interstitial H near the interface of amorphous La2O3 on amorphous SiO2 (2.8 Å into the amorphous La2O3 from interface 1, bonded to 1 La + 1 O at charge +1, bonded to 4 La at charge -1) was studied in HSE06 (remark: one site in one model; a metastable level; the H stays a proton, with its electrons on the stack's own atoms; this method missed its lab check; includes rebonding), where its E − EV of amorphous La2O3 for the vertical 0 → +1 transition equals 2.77 eV, its lattice relaxation energy following the vertical 0 → +1 transition equals 1.36 eV and its mass-weighted displacement ΔQ between charge states +1 and 0 equals 8.1 amu^½ Å.